- Ti₅Se₄ (I4/m): PBEsol DOS within ~0.4 eV of EF 0.742 states/eV per atom
- Z phase (NbCrN), (101) facet, film 8.3 angstroms in thickness: r2SCAN+rVV10 WF 4.34 eV
- InAl₃PAs₃ (R3m), Ti_In, 1-in-4 replacement: RS-DDH calculated largest gap near EF 0.860 eV, calculated energy gap between occupied and unoccupied states 0.000 eV, total magnetization of the cell 1 μ_B, maximum atom-resolved spin moment 0.781 μ_B
- Sc₄CTeS (Imma): r2SCAN mass per unit volume 3.725 g cm⁻³, mean nearest-neighbor separation 2.414 angstrom, cell parameter a 7.354 angstrom, length of lattice vector b 10.74 angstrom, lattice parameter c 7.932 angstrom, average distance from Te to its 6 nearest neighbors 2.741 angstrom